Simulation summary

Compound  Symmetry  System  Theory  Result
triclinic Pt14CuGe  P-1, no. 2  -  DFT-r2SCAN  net magnetic moment 0.00 μB per atom
cubic TaNbWRe  F-43m, no. 216  -  DFT-r2SCAN  density 16.21 g/cm³; cohesive energy 7.74 eV/atom; states at Fermi level 0.438 per eV per atom
Pd2TlH  I-4m2  -  r2SCAN+rVV10  volume 13.8 Å³ per atom
cubic LiBeN  F-43m, no. 216  -  TASK  computed excess of the least direct gap over the band gap in TASK 2.62 eV
tetragonal CaNi4Sn2  I4/mcm, no. 140  ion: C, by: interstitial, directions: 1  a learned potential (on structures that it relaxed and DFT didn't)  migration barrier for interstitial C along the easiest path, by a learned potential 0.61 eV
tetragonal SrAgSF  P4/nmm, no. 129  -  r2SCAN+rVV10  formation energy -2.30 eV per atom
tetragonal RbGaAl2As2Te2  I-4m2, no. 119  (001) slab  r2SCAN+rVV10  semilocal ionisation energy 1.29 eV; semilocal electron affinity -0.08 eV
Ba2Sc2O5  Ima2  -  PBE0  formation energy -3.27 eV per atom